Compound & Case & Functional & Remark & Ground-state partial charge on C from Bader analysis [e] & C Bader charge (core-hole state, incl. hole charge) [e] & Extra electrons in the adsorbate's Bader volumes with the core hole relative to the ground state (overestimate of charge transfer) \\
\hline
a-SiO$_2$ (4.1 Si-CH$_3$/nm²) & C atom (in a molecule with no bond to the surface; bonded to 3 F and C) of intact adsorbed CF3COOH, adsorbed at a surface density of 0.69 × 10¹⁴ per cm² & r2SCAN on r2SCAN+rVV10 geometries & one small patch, and a learned potential made the glass & 1.88 & 0.92 & 0.07 \\
pristine Ru(0001) & C atom (in C6H6N; bonded to N and 2 C) of the adsorbed product of the step aniline → NHPh* + H* (aniline dissociates at a bond to H), adsorbed at a surface density of 0.99 × 10¹⁴ per cm² & r2SCAN on r2SCAN+rVV10 geometries & the product may have lower forms & 0.49 & -0.76 & 0.87 \\